First-principles data

Calculations on In4Zr5 (space group #193) with DFT-r2SCAN yield a mean Bader charge (Zr) of 0.96 e and a mean Bader charge (In) of -1.20 e.
Calculations on Sr2RhGa3 (space group P63/mmc) with DFT-r2SCAN yield a states at the Fermi level of 0.45 per eV per atom.
With DFT-r2SCAN, we obtain for AgBa8IrPt2 (space group #10) a formation energy of -0.46 eV per atom.
Calculations on CuPdRhS4 (space group #74) with DFT-r2SCAN yield a formation energy of -0.48 eV per atom.